{"compound": "Ir(111)-(2×2) with 0.25 ML of O in fcc sites", "system": "O atom (in CO; bonded to C; one of 2 alike) of reacted W(CO)6 (split into C4O4W (on Ir and O) and 2 × CO (on Ir)), adsorbed at an areal density of 0.98/nm²", "method": "r2SCAN on r2SCAN+rVV10 geometries", "remark": "other products may be lower", "ground-state Bader charge of O [e]": -1.10, "O Bader charge (core-hole state, incl. hole charge) [e]": -0.69, "Bader electrons gained by the adsorbate upon core-hole creation (overestimates the charge transfer)": 0.96}
{"compound": "Zn and Hf co-doped wurtzite AlN (16.7% and 16.7% of cation sites, respectively)", "system": "(0001) film, -3% biaxial strain, one Al₃₂Zn₈Hf₈N₄₈ SQS", "method": "LDA", "remark": "not checked against measurements", "open-circuit longitudinal sound velocity along the c axis [km s⁻¹]": 7.90}
{"compound": "bare Ru(0001)", "system": "reaction HfI4 → HfI3* + I* at a full inhibitor layer of butylphosphonic acid (bound by BuPO3H2 → PC4H10O3* + ½ H2; 5.7 per nm²), 1.57 nm² cell, gas at 10 Pa", "method": "transition-state theory on rev-vdW-DF2//r2SCAN+rVV10", "remark": "not checked against measurements; from a constrained structure, not a true saddle; the inhibitors move aside, over an unknown barrier; the reference layer relaxed to a lower form; with estimated vibrations", "log10 of the rate constant from the adsorbed state in s⁻¹ at 250 °C": -53.8}
{"compound": "substitutional CH₃ on the Se site in a freestanding 2H-WSe₂ monolayer", "method": "rev-vdW-DF2", "remark": "the same atoms are lower as another defect; a lower bound, as the guest's own compounds aren't counted; not checked against measurements", "formation energy of the defect in its neutral state, W-rich, with C from graphite and H from H₂ gas [eV]": 2.34, "formation energy of the defect in its neutral state, Se-rich, with C from graphite and H from H₂ gas [eV]": 3.08}
{"compound": "Re_3 cluster on the clean α-Al₂O₃(0001) surface", "system": "lowest-energy 3D or upright configuration", "method": "r2SCAN+rVV10", "minimum intra-cluster Re-Re bond length [Å]": 2.21, "nearest-neighbour distance to surface O [Å]": 2.07, "total Bader charge of the cluster [e]": -0.04, "Hirshfeld net spin population N↑ − N↓ of the cluster [μB]": 1.0, "E_adh (vs. isolated cluster at its as-adsorbed geometry, positive if bound) [eV]": 5.33}
{"compound": "clean Cu(111)", "system": "reaction C6H6N* + H2O → aniline + OH* at a full inhibitor layer of aniline (bound by aniline → C6H6N* + ½ H2; 5.4 per nm²), 1.48 nm² supercell, gas pressure 10 Pa", "method": "transition-state theory on optB88-vdW//r2SCAN+rVV10", "remark": "r2SCAN+rVV10 missed its lab check on layers' densities and losses; the loss may only thin the layer; the reference surface relaxed to a lower form", "common logarithm of the net per-site reaction rate in s⁻¹ at 150 °C, competition from other reactions ignored": -1.5, "common logarithm of the net per-site reaction rate in s⁻¹ at 250 °C, competition from other reactions ignored": -1.0, "common logarithm of the net per-site reaction rate in s⁻¹ at 350 °C, competition from other reactions ignored": -0.7, "common logarithm of the net per-site reaction rate in s⁻¹ at 450 °C, competition from other reactions ignored": -0.5}
{"compound": "an intermediate of the gas-phase ligand exchange Cu(hfac)(vtms) + AlH3 → CuH(vtms) + AlH2(hfac)", "system": "singlet, with both the old and the new bonds; hfac: hexafluoroacetylacetonate, vtms: vinyltrimethylsilane, SiC5H12", "method": "PW6B95-D3(BJ)//ωB97X-D3(BJ)", "remark": "not checked against measurements", "enthalpy minus the summed enthalpies of the isolated reactants, all at 298 K [kJ/mol]": -146.9}
{"compound": "F_i defect in amorphous In-Ga-Zn oxide, cation ratio In:Ga:Zn = 3:2:1", "system": "fluoride when the charge is -1, with F bonds of 2.00 Å to Zn, 2.26 Å to In and 2.40 Å to a second Zn, Fermi level at the CB minimum, μ_F taken from ½F₂", "method": "HSE06", "remark": "a learned potential made the glass; not checked against measurements; one site in one model", "E_f (q = -1) [eV]": -3.04}
{"compound": "orthorhombic Lu₃Cu₄Ge₄", "space_group": "Immm, No. 71", "system": "crystal structure from r²SCAN, cell edges a, b, c in order of increasing length", "method": "LAK", "specific Sharvin conductance, (001) plane [×10¹⁵ S/m²]": 0.192, "specific Sharvin conductance, (100) plane [×10¹⁵ S/m²]": 0.297, "specific Sharvin conductance, (010) plane [×10¹⁵ S/m²]": 0.227, "specific Sharvin conductance, (110) plane [×10¹⁵ S/m²]": 0.294, "specific Sharvin conductance, (101) plane [×10¹⁵ S/m²]": 0.293, "specific Sharvin conductance, (011) plane [×10¹⁵ S/m²]": 0.231}
{"compound": "the gas-phase ion-pair formation e⁻ + In(SiH3) → In⁺ + SiH3⁻ + e⁻", "method": "B2GP-PLYP-D3(BJ)//ωB97X-D3(BJ)", "remark": "not checked against measurements", "thermochemical threshold E_th(0 K) [eV]": 6.56}
{"compound": "amorphous gallium zinc oxide with an atomic Ga:Zn ratio of 5:1", "system": "H atom (neighbours Zn at 1.93 Å (which has 4 O), Ga at 2.16 Å (4 O); nearest O at 2.29 and 2.40 Å) with the most spin in its sphere at interstitial H (charge 0; as H on metal; nearest metals Zn at 1.9 Å, Ga at 2.2 Å, Ga at 2.8 Å, Ga at 2.9 Å and Ga at 3.0 Å)", "method": "r²SCAN", "remark": "a learned potential made the glass; this form is never the stable one in HSE06", "N_s↑ − N_s↓ in the atom's PAW sphere [electrons]": 0.305}
{"compound": "bare β-Si3N4(0001)", "system": "Si atom (bonded to 4 H) of intact adsorbed SiH4, coverage 0.67 per nm²", "method": "r2SCAN+rVV10", "remark": "the surface is metastable, as it has a lower form; at best metastable, as a reacted form is lower", "Si-H bond length (min) [Å]": 1.46, "max. Si-H bond distance [Å]": 1.58, "z coordinate relative to the highest non-hydrogen atom of the slab without adsorbate [Å]": 1.8}
{"compound": "gaseous MoI3", "method": "PBE0-D3(BJ)", "interatomic distance between the central molybdenum atom and the iodine atom of the ligand [Å]": 2.579, "IAO atomic charge at the Mo center [e]": 0.71, "Bader charge of the central Mo atom [e]": 1.13}
{"compound": "the aqueous oxidation of the Si-Ge bond of SiH2(GeH3)-GeH3 (a cluster model of SiGe) by H2O2 with H3O⁺", "system": "3 further explicit waters, etchant at 1 mol/L, its parts already together, one-step oxidation", "method": "B3LYP-D4/C-PCM", "remark": "this method missed its lab check; ωB97M-V's barriers for Ge and SiGe are far above those from measured etch rates", "Gibbs free energy increase at 25 °C between the two points that define the ωB97M-V barrier [kJ/mol]": 125.3}
{"compound": "pseudomorphic Ru film on Ti(0001)", "method": "r2SCAN+rVV10", "remark": "this method missed its lab check on wetting; the slab's magnetism may be an artefact", "incremental formation energy per atom of layer 3 vs. unstrained bulk metal [eV]": 0.22}
{"compound": "surface reaction cyclo[C(CH₂CH₃)(SiI₃)CHCHCHCH](ads) → cyclo[C(CH₂CH₃)(SiI₂)CHCHCHCH](ads) + I(ads) on IrSi(011) (Si termination, b < a < c setting)", "method": "harmonic transition-state theory on r2SCAN+rVV10//rev-vdW-DF2", "remark": "the same calculation in rev-vdW-DF2 missed its lab check on barriers", "log10 of the forward rate coefficient in s⁻¹ at 200 °C": 0.3, "log10 of the forward rate coefficient in s⁻¹ at 300 °C": 2.7, "log10 of the forward rate coefficient in s⁻¹ at 400 °C": 4.4, "log10 of the reverse rate constant in s⁻¹ at 300 °C, per site at unit coverages": -19.2, "log10 of the reaction probability per incident gas molecule at 300 °C": 0.0}